Computed values

monoclinic ordered GeS0.4Se0.4Te0.2 (Cm), neutral selenium-site vacancy (site 2 of 2), 30-atom cell, chemical potentials of the pure elements; mBEEF (remark: doubtful: it includes the strain energy of another functional's geometry); formation energy E_f: 2.17 eV
K2PbCr2O8 (R-3m), neutral O vacancy (site 1 of 2), 26-atom cell, from the pure elements; GGA-PBEsol (remark: doubtful: the cell's symmetry or starting geometry may have kept it from a lower structure); formation energy E_f: 4.09 eV
orthorhombic YCu3Ga2 (Cmmm), neutral gallium-site vacancy, 36-atom cell, chemical potentials of the pure elements; BEEF-vdW (remark: doubtful: it includes the strain energy of another functional's geometry); formation energy E_f: 1.30 eV
tetragonal Zr5C2N3 (I4/mmm), neutral carbon-site vacancy, 50-atom cell, chemical potentials of the pure elements; r²SCAN; formation energy E_f: 1.58 eV
cubic Ta3Pd (Pm-3n), neutral antisite palladium on the tantalum sublattice, 32-atom simulation cell, Pd-rich chemical potentials; r2SCAN+SOC; formation energy E_f: -0.23 eV
orthorhombic Nb2RuPd5 (Pbam), neutral nitrogen interstitial defect, 32-atom cell, chemical potentials of the pure elements; OFR2 (remark: doubtful: it includes the strain energy of another functional's geometry); formation energy E_f: 0.31 eV
monoclinic ordered In0.6Ga0.4P0.2As0.8 (Cm), neutral antisite gallium on the indium sublattice (next to 2 As and 2 P), 30-atom cell, chemical potentials of the pure elements; GGA-PBEsol; formation energy E_f: -0.18 eV
monoclinic ordered Ga1.5Al0.5NAs (Pm), neutral antisite arsenic on the nitrogen sublattice (next to 1 Al and 3 Ga), 32-atom cell, chemical potentials of the pure elements; HSE06 (remark: doubtful: it includes the strain energy of another functional's geometry); formation energy E_f: -0.75 eV
trigonal HfNbPtS6 (P3m1), neutral antisite sulfur on the hafnium sublattice, 36-atom cell, chemical potentials of the pure elements; r2SCAN+D3(BJ)-ATM+SOC (remark: doubtful: it includes the strain energy of another functional's geometry); formation energy E_f: 7.09 eV
triclinic Ba2Al3 (P-1), neutral aluminum-site vacancy (site 2 of 2), 30-atom simulation cell, Ba-rich chemical potentials; r2SCAN+SOC (remark: doubtful: it includes the strain energy of another functional's geometry); formation energy E_f: 0.31 eV
trigonal ordered W0.5Mo0.5STe (P-3m1), neutral tellurium self-interstitial, 48-atom cell, chemical potentials of the pure elements; rVV10; formation energy E_f: 2.79 eV
rhombohedral Pt5Pd3 (R-3m), neutral platinum-site vacancy (site 1 of 3), 32-atom simulation cell, Pd-rich chemical potentials; r²SCAN; formation energy E_f: 1.14 eV
tetragonal Ti4CuSe8 (I-4m2), neutral nitrogen interstitial defect, 26-atom cell, chemical potentials of the pure elements; GGA-PBEsol; formation energy E_f: 0.61 eV
tetragonal Nb4Pd5 (I4/mmm), neutral niobium-site vacancy, 27-atom simulation cell, Nb-rich chemical potentials; r²SCAN; formation energy E_f: 2.11 eV
tetragonal Ta5Mo4Fe (P4/mmm), neutral molybdenum-site vacancy (8-fold site), 40-atom cell, chemical potentials of the pure elements; GGA-PBEsol; formation energy E_f: 3.50 eV
hexagonal cesium hydride (CsH) (P63/mmc), neutral cesium-site vacancy, 36-atom simulation cell, Cs-rich chemical potentials; PBEsol+D3(BJ); formation energy E_f: 2.85 eV